Calculated properties

formula & space group & system & functional & calculated band gap [eV] \\
\hline
Ga3SiCP3 & Pm & - & HSE06 & 0.95 \\
intermetallic La6ZnIn5 & Cmmm & (010) surface, film thickness 16.4 Å & HSE06 & 0.00 \\
MgYZn & P-62m & (10-10) surface, 12.9 Å film & vdW-DF3-opt2 & 0.00 \\
AgAu3GeSb3 & Pm-3m & - & PBEsol & 0.00 \\